DFT results

Zr2WHf2C5 in R-3m, on the lattice of Zr2WTi2C5
functional: GGA-PBEsol
density of states within about 0.4 eV of the Fermi level: 0.222 states/eV per atom

Cd$_4$Cu$_2$S$_5$O in C2/m
functional: r²SCAN
remark: doubtful: it relaxed to a cell whose proportions differ from the given one's by over 8%
density of states within about 0.4 eV of the Fermi level: 0.168 states/eV per atom

TaNb$_2$WTe$_8$ in P$\bar{6}$m2
functional: r²SCAN+rVV10
density of states within about 0.4 eV of the Fermi level: 0.585 states/eV per atom

MnNi$_4$Ge$_6$ in I$\bar{4}$2m
functional: GGA-PBEsol
density of states within about 0.4 eV of the Fermi level: 0.487 states/eV per atom
spin polarisation near the Fermi level: -15.45 %
shear modulus (Hill average): 41.25 GPa
Young's modulus (Hill average): 111.5 GPa
elastic constant C11: 181.6 GPa
elastic constant C12: 110.9 GPa

NbMo$_2$Si$_3$C$_6$ in P3m1
functional: N12-SX
density of states within about 0.4 eV of the Fermi level: 0.264 states/eV per atom

In$_5$Ga$_3$As$_8$ in C2/m
functional: BEEF-vdW
remark: doubtful
density of states within about 0.4 eV of the Fermi level: 0.501 states/eV per atom

CoRh$_3$Cu$_4$Al$_8$ in Imm2, under biaxial strain of -0.75% in the (001) plane
functional: r²SCAN
density of states within about 0.4 eV of the Fermi level: 0.116 states/eV per atom
energy relative to the unstrained cell: 1.810 meV/atom
mean in-plane stress, positive in tension: -2.956 GPa

ZrPd$_2$Si$_3$ in I4/mmm
functional: GGA-PBEsol
density of states within about 0.4 eV of the Fermi level: 0.347 states/eV per atom

Ba$_6$Bi$_3$N$_2$ in I4/mmm, uniaxially strained by +2% along [110]
functional: HISS
remark: doubtful: it relaxed to a cell whose proportions differ from the given one's by over 8%
density of states within about 0.4 eV of the Fermi level: 0.453 states/eV per atom
energy relative to the unstrained cell: 1.956 meV/atom
uniaxial stress, positive in tension: 0.890 GPa

Nb$_3$Fe$_2$Ni in I4/mmm, at the lattice parameters of Hf$_3$Fe$_2$Ni
functional: r²SCAN
remark: doubtful
density of states within about 0.4 eV of the Fermi level: 0.959 states/eV per atom
spin polarisation near the Fermi level: 22.99 %
largest spin moment on one atom: 2.270 μB

FeCu$_2$ in P2$_1$/m, under +4.5% shear between [100] and [010]
functional: MGGAC
remark: not the ground state
density of states within about 0.4 eV of the Fermi level: 0.656 states/eV per atom
largest spin moment on one atom: 2.968 μB

Cr6FeNi5 in Immm
functional: SCAN+rVV10
density of states within about 0.4 eV of the Fermi level: 0.886 states/eV per atom
spin polarisation near the Fermi level: 55.11 %
largest spin moment on one atom: 2.827 μB

Al$_2$W$_2$O$_7$ in C2/m, 2.5 GPa
functional: r²SCAN+SOC
density of states within about 0.4 eV of the Fermi level: 0.250 states/eV per atom

Nb$_2$MoS$_8$ in C2/m
functional: GGA-PBEsol
density of states within about 0.4 eV of the Fermi level: 0.512 states/eV per atom

SiSbTe3 in Cm, ordered Cm structure with 33% unlike-atom pairs
functional: OFR2
density of states within about 0.4 eV of the Fermi level: 0.425 states/eV per atom

Ga5B3N7As in P3m1
functional: r²SCAN
density of states within about 0.4 eV of the Fermi level: 0.075 states/eV per atom

AuPbAs in P2$_1$3
functional: r²SCAN
density of states within about 0.4 eV of the Fermi level: 0.441 states/eV per atom
shear modulus (Hill average): 15.90 GPa
Young's modulus (Hill average): 44.45 GPa
elastic constant C11: 109.4 GPa
elastic constant C12: 54.21 GPa
elastic constant C44: 10.80 GPa

NbNi$_3$Si$_2$ in C2/m
functional: r²SCAN
density of states within about 0.4 eV of the Fermi level: 0.610 states/eV per atom

Ni$_4$CuAgIn$_6$ in P2/m
functional: GGA-PBEsol
density of states within about 0.4 eV of the Fermi level: 0.454 states/eV per atom

TiAlB4 in P6/mmm, +3% biaxial strain in the (11-20) plane
functional: r²SCAN
density of states within about 0.4 eV of the Fermi level: 0.202 states/eV per atom
energy relative to the unstrained cell: 25.24 meV/atom
mean in-plane stress, positive in tension: 15.03 GPa

La$_3$Cu$_4$Si$_4$ in I$\bar{4}$3m
functional: r²SCAN
remark: doubtful: this method may have relaxed the cell to another structure than the given one
density of states within about 0.4 eV of the Fermi level: 0.405 states/eV per atom

Fe$_2$Pd$_6$Au in Fmmm, ferromagnetic configuration
functional: r²SCAN
density of states within about 0.4 eV of the Fermi level: 0.626 states/eV per atom
spin polarisation near the Fermi level: -49.05 %
largest spin moment on one atom: 3.341 μB

W$_2$Sn$_2$S$_5$Se$_3$ in P3m1
functional: EV93
density of states within about 0.4 eV of the Fermi level: 0.276 states/eV per atom

BaZnGa2Ge in C2
functional: GGA-PBEsol
density of states within about 0.4 eV of the Fermi level: 0.301 states/eV per atom
energy relative to the I-4m2 order: -9.964 meV/atom